Simulation summary

1. RbTlBi2O4 [C2], +2% uniaxial strain along [100]: DFT-PBE (remark: doubtful) hole mass (harmonic mean over directions) 1.863 m_e
2. trigonal GaY2N3 [#156]: PET-OMAD-S (machine-learned potential) lowest optical phonon at the zone centre (negative if imaginary) 54.87 cm⁻¹
3. hexagonal ZrWC2 [#187]: PET-OMat-S (machine-learned potential) bulk modulus 261 GPa
4. monoclinic Ag2Ta8O21 [#12]: DFT-r2SCAN (remark: doubtful) hole mass (harmonic mean over directions) 2.897 m_e
5. orthorhombic ordered Ge0.5Si0.5O2 [#65], +1.5% shear deformation between [001] and [010]: DFT-r2SCAN calculated smallest direct gap 4.054 eV
6. IrCoAl2 [P4/mmm], +0.8% uniaxial strain along [100]: DFT-PBEsol magnetic moment 0.1 μB/atom
7. NiPt [Pm-3m], at 1.5 GPa: PET-OMat-S (machine-learned potential) enthalpy relative to the CuPt type structure 47.39 meV/atom
8. monoclinic GePSe3 [#14]: PET-OMAD-S (machine-learned potential) formation energy -0.1 eV/atom